## amorphous InGaZnO4 of low density (5.24 g/cm³), O atom (bonded to 1 In and 2 Ga at 1.85 to 2.30 Å), defect-free, quenched sample 8
LAK on r²SCAN geometries results
remark: such values missed their lab check; a learned potential made the glass
¹⁷O C_Q: 5.06 MHz